DFT results

According to r2SCAN on HSE06 geometries, the Ge_Zr–Y_Zr pair in monoclinic zirconium(IV) oxide (P21/c) (charge 0, spin 1/2, about C1 symmetry, nucleus: O with 3 Zr at 2.06 to 2.15 Å, 2.76 Å from the atom with the most spin) (remark: a lower, rearranged state exists; in a test radical the isotropic part was over 25% off the all-electron value) has an isotropic part of the ¹⁷O hyperfine tensor of -4.31 MHz and an electron–nuclear dipolar coupling constant T for ¹⁷O (A∥ = A_iso + 2T) of -3.73 MHz.